Calculated properties

At the r²SCAN level, Ta diffusion along the Σ13 (31-40)[0001] symmetric tilt grain boundary in hcp Ru (remark: this method missed its lab check) shows a migration barrier of the pair of substitutional Ta and a vacancy on Ru sites (along [0001]) of 1.73 eV and a migration barrier of the pair of substitutional Ta and a vacancy on Ru sites (along [5-720]) of 2.07 eV. According to r²SCAN on r²SCAN+rVV10 geometries, the reaction Si-O + CH3OH → Si-OCH3 + H-O of one molecule with one Si-O bond in porous methylated silica glass (SiCOH) containing two CH3 groups per three Si (modeled by Si<sub>27</sub>C<sub>18</sub>O<sub>45</sub>H<sub>54</sub>) (at a typical Si–O–Si linkage of 139°, breaking bond 1.62 Å, target Si bonded to 3 O and 1 C, leaving O to 2 Si) (remark: barely checked against measurements; the glass is a bond-switching model; probably about 0.2 eV too low, to judge by coupled cluster on molecules) has a transition-state energy (relative to the free gas and the empty glass) of 1.72 eV and an activation barrier (from the molecule's lowest state beside the bond) of 1.92 eV. According to ωB97X-D3(BJ), the reactant-side complex (gas-phase insertion, SiH<sub>2</sub>I<sub>2</sub> + GeH<sub>2</sub> → GeH<sub>3</sub>SiHI<sub>2</sub>) (spin multiplicity 1) has a Si-H distance (bond that the reaction breaks) of 1.47 Å, a Si-H Mayer bond order (bond that the reaction breaks) of 0.94, a Si-Ge distance (bond that the reaction forms) of 3.57 Å, a Si-Ge Mayer bond order (bond that the reaction forms) of 0.08, a Ge-H distance (bond that the reaction forms) of 3.49 Å and a Ge-H Mayer bond order (bond that the reaction forms) of 0.00. According to HSE06 (relaxed in HSE06) + transition-state theory with r²SCAN prefactors, interstitial hydrogen in amorphous indium gallium zinc oxide (In:Ga:Zn = 1:4:1) (sample #6, 174 atoms) (remark: a learned potential made the glass; the activation energy is too high, to judge by measurements) has a log10 of the defect's diffusivity in cm²/s (charge +1, at 100 °C) of -19.3, a log10 of the defect's diffusivity in cm²/s (charge +1, at 200 °C) of -15.4, a log10 of the defect's diffusivity in cm²/s (charge +1, at 300 °C) of -12.9 and a log10 of the defect's diffusivity in cm²/s (charge +1, at 400 °C) of -11.1. At the r²SCAN+rVV10 level, the band of the Si-O stretch of OH bonded to Si (the lower in wavenumber of 2 such; one mode per cell) at the reacting site before the step O-H* + O-Si(nPr)Cl2* → (O)2Si(nPr)Cl* + HCl (earlier: Si(nPr)Cl3 binds at O-H and loses Cl as HCl) on a-SiO<sub>2</sub> terminated by OH at an areal density of 4.1 nm⁻² (1.5 nm² surface cell) (remark: such values missed their lab check in r2SCAN+rVV10; one small patch, and a learned potential made the glass) shows a harmonic wavenumber of 936 cm-1 and a harmonic wavenumber with D in place of H of 928 cm-1. According to r²SCAN ΔSCF on r²SCAN+rVV10 geometries, a surface Cu atom (bonded to 8 Cu, and to C of the adsorbate; 0.1 Å above the adsorbate-free surface's top heavy atom; one of 2 alike) beside the adsorbed product of the step ZnEt2 → ZnEt* + Et* on adsorbate-free Cu (100) facet (adsorbed at a surface density of 0.99 × 10¹⁴ per cm²) (remark: its lab check passed, but had no case like this; the product may have lower forms) has a core-level Cu 2p3/2 binding energy (from the Fermi level, calibrated to one measured line) of 932.53 eV, a core-level Cu 2p3/2 binding-energy shift (relative to the substrate's own line) of -0.27 eV, an initial-state part of the Cu 2p3/2 shift (relative to the substrate's own line) of -0.30 eV and a final-state (screening) part of the Cu 2p3/2 shift (relative to the substrate's own line) of 0.03 eV. According to r²SCAN, (110) cleavage of CdSe (cadmium(II) selenide) [#216] (cleavage across an interplanar gap of 2.17 Å, exposing Cd and Se atoms on each side) has a density of broken bonds of 7.5 per nm² and a longitudinal elastic stiffness along the plane's normal of 77 GPa. According to PBEsol on r²SCAN+rVV10 geometries, a metal-ferroelectric-metal stack of (001)-oriented P4mm PbTiO<sub>3</sub> and Ir(001) electrodes at zero bias (16 cation-plane slab terminated by TiO<sub>2</sub> at the bottom and PbO at the top, Ir electrodes (fcc) strained in-plane to the film, abrupt interfaces, single-domain polarization) (remark: not checked against measurements; carriers spilled into the film in r2SCAN+rVV10, so barriers and fields reflect a pinned band edge, not the interface) has a difference between the polarities in the two interfaces' mean electron barrier (polarized up minus down) of 0.61 eV. At the PBEsol on HSE06 geometries level, a defect pair of a Sc-on-Hf substitution and an Al-on-Hf substitution in baddeleyite-type hafnium(IV) oxide (charge -1, spin 1/2, about C1 symmetry, nucleus: Hf with 7 O at 2.03 to 2.29 Å, 2.12 Å from the atom with the most spin) (remark: this charge is never the stable one; the isotropic part lacks core polarization) shows an isotropic ¹⁷⁷Hf hyperfine coupling a of -16.2 MHz and an axial ¹⁷⁷Hf hyperfine coupling b (A∥ = a + 2b) of 0.84 MHz. At the RPBE//rev-vdW-DF2 level, the Si<sub>2</sub>H<sub>6</sub>* → 2 SiH<sub>3</sub>* reaction on silicon-terminated Mo<sub>3</sub>Si(110) carrying a 3.7 nm⁻² N(CH<sub>3</sub>)<sub>2</sub> precoverage (supercell area of 1.35 nm²) (remark: the layer rearranges into a higher form than its reference, and a lower one may exist; the search may have missed a lower arrangement of the layer; the top lies below the separated reactants or products) shows a reverse activation barrier from the separately adsorbed products of -0.38 eV and an energy of the transition state relative to the gas-phase reactant of -0.05 eV. At the r²SCAN level, an O atom (bonded to 4 In at 2.15 to 2.20 Å) in amorphous In-Zn-O with In:Zn = 5:1 (quenched structure 4, no defects) (remark: such values missed their lab check; a learned potential made the glass) shows a quadrupole coupling C_Q of ¹⁷O of 1.73 MHz and a field-gradient asymmetry η of 0.32. According to r²SCAN on HSE06 geometries, Al on Y's site next to interstitial O in cubic Y2O3 [Ia-3] (charge +1, spin 1/2, on the Y site with 6 O at a mean 2.28 Å, about C1 symmetry, nucleus: O with 4 Y at 2.23 to 2.33 Å, 2.78 Å from the atom with the most spin) (remark: this charge is never the stable one) has a quadrupole coupling eQVzz/h of ¹⁷O of 0.70 MHz and a net spin on the atom (in its Voronoi cell) of 0.047 electrons. At the harmonic transition-state theory on r²SCAN+rVV10//rev-vdW-DF2 level, the reaction SiH3Cl* → SiH2Cl* + H* on Ni/Si-terminated NiSi(111) precovered with 1.9 (Cp) per nm² (1.54 nm² cell) (remark: the same calculation in rev-vdW-DF2 missed its lab check on clean surfaces' barriers; an adsorbed state may be short-lived; the surface itself rearranges) shows a log10 of the forward rate constant in s⁻¹ (200 °C) of 11.1, a log10 of the forward rate constant in s⁻¹ (300 °C) of 11.3 and a log10 of the forward rate constant in s⁻¹ (400 °C) of 11.5. According to DD-PBE0 on HSE06 geometries, a defect pair of a W-on-Hf substitution and a Si-on-Hf substitution in HfZrO<sub>4</sub> (hafnium zirconate) [#7] (polar orthorhombic phase, Hf and Zr in alternate (001) planes, charge -1, spin 3/2, about C1 symmetry, nucleus: O with 2 Zr at 2.00 to 2.14 Å and 1 W at 2.06 Å, 2.06 Å from the atom with the most spin) has an isotropic ¹⁷O hyperfine coupling a of -3.58 MHz, an axial ¹⁷O hyperfine coupling b (A∥ = a + 2b) of 1.86 MHz and a net spin on the atom (in its Voronoi cell) of 0.104 electrons. According to r²SCAN+rVV10, the band of the O-H stretch of hydrogen-bonded OH bonded to Ga and In (one mode per cell) at the reacting site before the step O-H* + O-SiMe2(NMe2)* → (O)2SiMe2* + HNMe2 (earlier: SiMe2(NMe2)2 binds at O-H and loses NMe2 as HNMe2) on amorphous InGaZnO4 with 6.9 OH per nm² (1.2 nm² cell) (remark: such values missed their lab check in r2SCAN+rVV10; one small patch, and a learned potential made the glass) has a harmonic wavenumber of 2553 cm-1 and a harmonic wavenumber with D in place of H of 1875 cm-1. According to HSE06, Ir in an interstitial position in α-aluminum(III) oxide (charge +2, spin 1/2, about Ci symmetry, nucleus: Al with 6 O at 1.81 to 2.09 Å, 2.87 Å from the atom with the most spin, mean of 2 alike) (remark: the isotropic part lacks core polarization) has a principal ²⁷Al hyperfine value (smallest in size) of -1.71 MHz, a principal ²⁷Al hyperfine value (middle in size) of -3.51 MHz and a principal ²⁷Al hyperfine value (largest in size) of -3.86 MHz. At the HSE06 level, interstitial N in zinc-blende BP [F-43m] (charge -1) (remark: from a small supercell, whose images affect the defect strongly; rough, as an atom is too loosely held to be harmonic) shows an on-site force constant of N (softest direction) of 1.2 eV/Å², an on-site force constant of N (intermediate direction) of 11.1 eV/Å² and an on-site force constant of N (stiffest direction) of 82.1 eV/Å². At the binary-encounter-Bethe (BEB) theory on G0W0 levels//ωB97X-D3(BJ) level, gaseous GeMe3(OAc) (name: (acetato)trimethylgermane) (remark: not checked against measurements) shows a total electron-impact ionization cross section at 12 eV of 0.445 Å², a total electron-impact ionization cross section at 15 eV of 2.10 Å², a total electron-impact ionization cross section at 20 eV of 6.79 Å², a total electron-impact ionization cross section at 30 eV of 13.7 Å², a total electron-impact ionization cross section at 50 eV of 19.5 Å² and a total electron-impact ionization cross section at 70 eV of 20.8 Å². According to HSE06, a Cr-on-Si substitution in zinc-blende SiGe [#216] (an ordered alloy, charge -1, spin 3/2, about C3v symmetry, nucleus: Ge with 3 Si at 2.36 to 2.37 Å and 1 Cr at 2.45 Å, 2.45 Å from the atom with the most spin) (remark: may be spin-contaminated; the isotropic part lacks core polarization) has a principal ⁷³Ge hyperfine value (smallest in size) of 14.0 MHz, a principal ⁷³Ge hyperfine value (middle in size) of 14.0 MHz and a principal ⁷³Ge hyperfine value (largest in size) of 14.9 MHz. According to optB88-vdW on rev-vdW-DF2 geometries, an ordered monolayer of the carboxylic acid C12H24O3 (R-COOH → RCOO* + H*, R = 11-hydroxyundecyl, H* on a surface anion) on adsorbate-free rutile-type SnO<sub>2</sub>(110) (molecular coverage 2.33 nm⁻², 1 per periodic cell) (remark: not checked against measurements; sensitive to the slab's thickness) has a reaction energy per molecule (from the uncoated surface and the gas, negative if favourable) of -3.84 eV. According to PBEsol on r²SCAN geometries, dissolved Sb in MoSi2 [I4/mmm] (rich limits set by the pure elements or spontaneous vacancies, ignoring other compounds) (remark: not checked against measurements; may not be converged with the cell's size; this route is in doubt) has an equilibrium activation energy of diffusion as an interstitial, from its most stable site (Mo-rich) of 8.94 eV and an equilibrium activation energy of diffusion as an interstitial, from its most stable site (Si-rich) of 8.04 eV. According to ωB97M-V/C-PCM//B3LYP-D4, the aqueous cleavage of the In-As bond of InCl2(H2O)-AsH2 (a cluster model of InAs) by OH⁻ (3 further explicit waters, etchant at 1 mol/L, hydrolysis) (remark: this method missed its lab check; in ωB97M-V/SMD it lies below a neighboring minimum, so is no barrier from that side; includes the metal's uptake of water; the metal may hold too few waters) has a Gibbs energy of the second transition state relative to the separated reactants (In-As breaks, 25 °C) of -22.0 kJ/mol. According to HISS, defect complex of W_Zn and H near the interface of amorphous Al<sub>2</sub>O<sub>3</sub> on amorphous InGaZn<sub>4</sub>O<sub>7</sub> (z = 0.0 Å into amorphous Al<sub>2</sub>O<sub>3</sub>, with z = 0 at interface 1) (remark: one site in one model; one charge is only metastable; the glass itself may hold the carrier; the passivant doesn't stay bonded at the defect; includes a wider rearrangement of the stack; its depth differs with its charge; the same calculation in HSE06 missed its lab check) has a transition level above valence band of amorphous InGaZn4O7 (+2/+1) of 4.25 eV. At the rev-vdW-DF2 level, cyclic CH<sub>2</sub>CH<sub>2</sub>CH<sub>2</sub>CH<sub>2</sub>CH<sub>2</sub>CH<sub>2</sub>CHCH adsorbed on the Ir(100) surface shows a shortest bond from adsorbate C to surface Ir of 2.15 Å and a longest C-C bond length within the adsorbate of 1.55 Å. At the LAK on r²SCAN geometries level, an O atom (bonded to 3 Ga; 3.35 Å from the defect) at interstitial H (charge +1; as a hydroxyl; nearest metals Ga at 2.4 Å, Zn at 2.5 Å, Ga at 3.0 Å, Ga at 3.1 Å and Ga at 3.2 Å) in amorphous Ga-Zn-O with Ga:Zn = 5:1 (remark: such values missed their lab check; a learned potential made the glass) shows a quadrupole coupling C_Q of ¹⁷O of 3.99 MHz. According to PBEsol on HSE06 geometries, interstitial H (charge +1; 1.0 Å into the amorphous SiO2 from the Si/SiO2 interface at the channel's upper face; nearest its centre are H at 0.0 Å, O at 1.0 Å and O at 1.7 Å) in a stack of Si(001)/SiO<sub>2</sub>/ZrO<sub>2</sub> stack (remark: atoms' shifts narrowly missed their lab check; one small model of the interface) has an initial-state O 1s binding-energy shift caused by the defect (one atom 1.0 Å from the defect's centre) of 2.30 eV, an initial-state O 1s binding-energy shift caused by the defect (one atom 1.7 Å from the defect's centre) of 0.98 eV, an initial-state Si 2p binding-energy shift caused by the defect (one atom 2.3 Å from the defect's centre, the lower in value of 2 sorts there) of 0.38 eV, an initial-state Si 2p binding-energy shift caused by the defect (one atom 2.3 Å from the defect's centre, the higher in value of 2 sorts there) of 0.85 eV, an initial-state O 1s binding-energy shift caused by the defect (one atom 2.4 Å from the defect's centre) of 0.66 eV and an initial-state Si 2p binding-energy shift caused by the defect (one atom 2.4 Å from the defect's centre) of 0.81 eV. According to RPBE on r²SCAN geometries, substitutional lanthanum on an tantalum site in a-TaC (site-averaged) (remark: not checked against measurements; a learned potential made the glass) has a substitution energy (against bulk La and bulk Ta) of 1.53 eV. According to RPBE-D3//r²SCAN+rVV10, GaEt3 adsorbed on Si(110), with one H on each top Si atom (0.80 intact molecules per nm²) (remark: not checked against measurements) has an adsorption energy (negative if bound) of -0.54 eV. According to PBEsol on rescaled r²SCAN geometries, a free-standing 1.14 nm diameter [110] nanowire of PtAl2 [Fm-3m] (25 atoms per repeat, as Al16Pt9) (remark: this method missed its lab check on elements' work functions) has a work function of 4.32 eV. At the HSE06 level, a Ba-on-Mo substitution in 2H-molybdenum(IV) selenide [#194] (remark: not converged with the cell's size) shows a transition level above valence band (0/-1) of 0.28 eV and a transition level below conduction band (0/-1) of 1.13 eV. According to transition-state theory on r²SCAN+rVV10 with PBEsol's prefactor, a single Al adatom at a B step (with a triangular microfacet) of Pt(111) (remark: this method missed its lab check on barriers; the slab's magnetism may be an artefact) has a rate per path of hopping on the terrace (25 °C) of 7.4e+07 s⁻¹, a rate per path of hopping on the terrace (100 °C) of 6.8e+08 s⁻¹, a rate per path of hopping on the terrace (250 °C) of 8.4e+09 s⁻¹ and a rate per path of hopping on the terrace (400 °C) of 3.4e+10 s⁻¹. At the PBE0-D3(BJ) on r²SCAN+rVV10 geometries level, one triplet O2 molecule in amorphous-phase Ga<sub>2</sub>O<sub>3</sub> (bottleneck geometry for a single cell: centre to nearest atom of the empty glass 1.44 Å, shortest guest–glass separation O···Ga 2.16 Å) (remark: not checked against measurements; a learned potential made the glass; bonds of the glass change; the search can miss sites where the gas takes an electron or reacts; the gas only turns or shifts at the saddle; the gas is partly an ion, which semilocal DFT favours; some of the gas's spin passes to the glass; the barrier is only a lower bound for its path; a lower path may be missing) shows a barrier to permeation (highest point of the easiest path through the glass, relative to the free gas) of 3.98 eV and a barrier to diffusion (highest point of the easiest path through the glass, relative to the lowest site) of 3.80 eV.